Computed values

an extra Co atom in amorphous Y2O3, charge 0, mean over cells
functional: r2SCAN+rVV10 on r2SCAN geometries
remark: not checked against measurements; a learned potential made the glass
barrier to migrate 10 Å from its lowest site: 2.46 eV

lone Ag atom adsorbed on Mo(110) with both in-plane lattice constants expanded by 3%
functional: GGA-PBEsol
remark: the same calculation in r2SCAN+rVV10 missed its lab check on metal adatoms
adsorption energy from the free atom (negative if bound): -3.050 eV

Ta2N (space group P-31m), P trapped at a vacancy of N, the lowest of the inequivalent N sites, P next to 6 Ta
functional: r²SCAN
remark: not checked against measurements; the lowest interstitial has a host atom off its site, which may take a high barrier to reach; in the undisturbed crystal it would dissolve less, bind to vacancies more strongly and perhaps move faster
binding energy of interstitial P to the vacancy (positive if they attract, without zero-point energy): 2.35 eV
binding energy of interstitial P to the vacancy (positive if they attract, with zero-point energy): 2.35 eV

the reaction Ta(CH3O)(NH2)* → Ta(CH3OH)(NH)* on N-terminated ε-TaN(10-11)
functional: optB88-vdW//rev-vdW-DF2
remark: this method puts whole depositions too far uphill
reaction energy (each species adsorbed separately): 1.13 eV

amorphous In-Zn mixed oxide with a molar In-to-Zn ratio of 2:1, In atom (with a share of the trapped electrons; neighbours O at 2.20, 2.20, 2.25 and 2.30 Å; nearest metal Zn at 2.60 Å; 1.84 Å from the defect) at an O vacancy (charge 0; the missing O was bonded to 1 In and 2 Zn; nearest metals Zn at 1.7 Å, In at 1.8 Å, Zn at 2.4 Å, In at 3.5 Å and In at 3.5 Å)
functional: r²SCAN
remark: a learned potential made the glass; includes a lasting rearrangement of the glass
gain of s electrons in the atom's sphere (relative to the same atom without the defect): 0.14

intermediate in the aqueous cleavage of the Si-C bond of Si(OH)3-CH2Si(OH)3 (a cluster model of SiC or SiCO) by water, 3 further explicit waters, in pure water, associative path; at this point: adduct
functional: B3LYP-D4/C-PCM
Si-C distance (bond to the leaving group): 1.901 Å

unmodified tantalum (110), ordered monolayer of the carboxylic acid C3H6O2 (R-COOH → RCOO* + ½ H2, R = ethyl), areal density 5.21 nm⁻², 2-molecule supercell
functional: rev-vdW-DF2
remark: this kind of calculation missed its lab check; such changes were mostly too negative; a carboxylate has bent over, and binds through its carbon too
change in work function on coating: -1.30 eV

β-Si3N4(0001) with 6.0 NH2 and 6.0 NH per nm² after 4.0 NH2 per nm² were exchanged for F, one impact of a neutral 50 eV Ar atom, incident normal to the surface, aimed at a point 0.1 Å from the highest Si atom, on a line 0.54 Å from H 0.8 Å above the top and 0.95 Å from N at the top, slab at 0 K, depths below the host's highest atom, with negative values above it
functional: r2SCAN molecular dynamics
remark: one trajectory, not a mean
kinetic energy of the slab (at 166.9 fs): 12.60 eV
kinetic energy of the slab (at 328.8 fs): 6.63 eV

bare α-Al2O3(1-102) slab, etch step *AlF2 + HF(g) → *AlF2-F + H (on 1 O), where F is shared with Al (HF splitting its H-F bond; once the site has reacted with 2 HF), 1.22 nm² surface cell
functional: rev-vdW-DF2//r2SCAN+rVV10
remark: not checked against measurements
adsorption energy before reaction (negative if bound): -0.86 eV
reaction energy (from the separated reactants to the product): -1.83 eV
energy of the same dissociation (from the separated reactants to its lowest product found, which may be bonded otherwise than in the equation): -2.05 eV

Cl substituting for Si at the coincidence interface of B20 CoSi(001) with Ru(0001), one solute atom per 0.96 nm², matched at 5:15 surface cells, rotated by 11.6°, Ru strained by 2.5% and -1.4%
functional: RPBE
remark: the same calculation in r2SCAN missed its lab check; an idealized interface, with no sites tried inside the Ru; the interface was relaxed in a higher electronic state; the host has moments that may be an artifact; the conductor would break within itself first
Rice-Wang change in the work of separation per solute atom (negative if embrittling) (solute on the Ru fracture surface): -3.28 eV

amorphous Ga-Zn mixed oxide with a molar Ga-to-Zn ratio of 5:1, O atom (bonded to 3 Ga at 1.87 to 1.94 Å), melt-quench model no. 4, without defects
functional: r2SCAN with semicore states
remark: such values missed their lab check; a learned potential made the glass
quadrupole coupling C_Q of ¹⁷O: 5.29 MHz

a-InGaZnO4, reaction Zn-O + CH3OH → Zn-OCH3 + H-O of one molecule with one Zn-O bond, at one 1.99 Å bond picked for a low product, with the attacked Zn bonded to 5 O, and the leaving O to 1 Ga, 2 Zn and 1 In at angles of 88°, 104° and 137° to the bond
functional: rev-vdW-DF2 on r2SCAN+rVV10 geometries
remark: the same calculation in r2SCAN+rVV10 missed its lab check on reaction energies; a learned potential made the glass; other bonds change too; the search is unsure in glasses with a metal; the molecule splits at another bond first; the attacked bond doesn't fully break
reaction energy (from the free gas and the empty glass, negative if favourable): 0.46 eV